Calculated properties

Hf17Ge18 (hafnium germanide) (P21, #4), (001)-oriented surface; the study of adsorption in HSE06 (starting from r²SCAN's structures); adsorption energy of N by HSE06 -0.98 eV
Hf15Ge16 (hafnium germanide) (Cm, #8), (110)-oriented surface; the study of adsorption in HSE06 (starting from r²SCAN's structures); adsorption energy of N by HSE06 -0.94 eV